{"formula": "BeCd2Zn5Te8", "sg": "R3m", "case": "neutral Te vacancy (site 3 of 8), 48-atom cell, from the pure elements", "xc": "PBEsol", "ΔEf [eV]": 2.7}
{"formula": "LaAg2Zn", "case": "(11-20) film, about 11 Å thick (on the ordered crystal's own axes), with Cu for the outermost Ag", "xc": "PBEsol", "electron work function [eV]": 3.5}